revPBE predicts that a Ga₅P₂As₃(010) slab (space group Cm, no. 8) (7.9 Å thick film) has an electron affinity (EA) of 3.81 eV.
PBE gives a double perovskite WMgSr₂O₆(100) slab (space group I4/m, no. 87) (5.6 Å thick film) an electron affinity (EA) of 2.13 eV.
PBEsol gives the (110) surface of Pb2SSe (space group P4/mmm) (9.0 Å film) an electron affinity (EA) of 3.77 eV.
BLYP gives a rhombohedral Al₄C₃(112̄0) slab (8.3 Å thick film) an electron affinity (EA) of 3.28 eV.
PBE+D3 gives the (010) surface of SrCa3O4 (space group C2/m) (5.2 Å film) an electron affinity (EA) of 1.74 eV.
r2SCAN gives a 2D sheet of Sn₃S₂Se₄ (space group R3, no. 146) (1 layer thick) (remark: doubtful) an electron affinity (EA) of 5.32 eV.
PBEsol gives a sheet of Cr2I5Br (remark: doubtful) an electron affinity (EA) of 4.35 eV.
PBEsol gives the (11-20) surface of AgAuIn2O4 (space group P-6m2) (4.9 Å film) an electron affinity (EA) of 4.63 eV.
PBEsol predicts that the (001) surface of TeO2 (space group P43212) (9.3 Å film) has an electron affinity (EA) of 2.83 eV.
vdW-DF-cx predicts that a 2D sheet of Hf₂SSe₃ (space group P3̄m1, no. 164) (1 layer thick) has an electron affinity (EA) of 5.14 eV.
As measured, Ta2O5 (phase not stated) has an electron affinity of 3.2 eV. PBE0@PBE gives the (010) face of tantalum oxide (Ta₂O₅) (space group Cmmm, no. 65) (12.9 Å thick film) an electron affinity (EA) of 3.70 eV.
HSE06@PBE predicts that the (110) surface of chalcopyrite MgSiN2 (space group I-42d) (9.8 Å film) has an electron affinity (EA) of 2.39 eV.
HSE06@PBE gives a ZnSiN₂(112̄0) slab (space group P3m1, no. 156) (4.6 Å thick film) an electron affinity (EA) of 4.12 eV.
r2SCAN+rVV10 gives a sheet of Bi2Sb2SeTe5 (space group C2/m) (2 layers) an electron affinity (EA) of 4.49 eV.
rSCAN gives a CuPt-ordered GaInP₂(112̄0) slab (space group R3m, no. 160) (10.0 Å thick film) an electron affinity (EA) of 4.20 eV.
LAK predicts that a 2D sheet of Ga₂AlIn₃S₃Se₃ (remark: doubtful) has an electron affinity (EA) of 3.73 eV.
r2SCAN predicts that a pyrite-type IrO₂(110) slab (3.4 Å thick film) has an electron affinity (EA) of 5.02 eV.
LDA gives a (10-11) film of LiNbO3 (about 9 Å thick) an electron affinity (EA) of 4.09 eV.
PBEsol gives a SnSi₂N₄(010) slab (space group P2₁/m, no. 11) (4.6 Å thick film) an electron affinity (EA) of 5.68 eV.
PBE+D3(BJ) gives the (110) face of magnesium silicide (Mg₂Si) (space group Fm3̄m, no. 225) (11.2 Å thick film) an electron affinity (EA) of 3.74 eV.
Experiment gives CdS (wurtzite, P63mc) an electron affinity of 4.73 eV. WC gives the (101̄0) face of cadmium sulfide (CdS) (space group P6₃mc, no. 186) (7.3 Å thick film) an electron affinity (EA) of 4.53 eV.
HSE06@PBE predicts that a 2D sheet of Pt₄Se₃STe₄ (remark: doubtful) has an electron affinity (EA) of 4.54 eV.
RPBE gives the (11-20) surface of wurtzite CuCl (space group P63mc) (3.7 Å film) an electron affinity (EA) of 2.74 eV.
PBE+D2 predicts that the (11-20) surface of Al2CS (space group R3m) (13.8 Å film) has an electron affinity (EA) of 3.87 eV.
revPBE+D3 gives the (010) face of indium gallium aluminum antimonide (InGaAl₂Sb₄) (space group Cm, no. 8) (8.8 Å thick film) an electron affinity (EA) of 3.71 eV.
r2SCAN predicts that the (100) face of tungsten ruthenium oxide (WRuO₄) (space group P4̄2₁m, no. 113) (7.1 Å thick film) has an electron affinity (EA) of 5.57 eV.
Measurements on GaN (wurtzite, P63mc) find an electron affinity of 4.1 eV (298 K). PBE gives a zinc-blende GaN(110) slab (space group F4̄3m, no. 216) (15.9 Å thick film) an electron affinity (EA) of 3.98 eV.
HSE06@PBE gives the (11-20) surface of In3P2As (space group P3m1) (8.4 Å film) an electron affinity (EA) of 3.75 eV.
Measurements on the (110) surface of AlSb (F-43m) find an electron affinity of 3.6 eV (single crystal, (110) face, 300 K). r2SCAN gives a zinc-blende AlSb(110) slab (11.0 Å thick film) an electron affinity (EA) of 4.26 eV.
HSE03 predicts that the (110) face of hafnium zirconium oxide (HfZrO₄) (space group I4₁/a, no. 88) (3.6 Å thick film) has an electron affinity (EA) of 1.98 eV.
PBE+D3(BJ) gives a 2D sheet of YOI (space group P4/nmm, no. 129) (2 monolayers) an electron affinity (EA) of 2.76 eV.
r2SCAN+D3(BJ) predicts that a 2D sheet of SnSSe (space group Cm, no. 8) (2 monolayers) (remark: doubtful) has an electron affinity (EA) of 5.22 eV.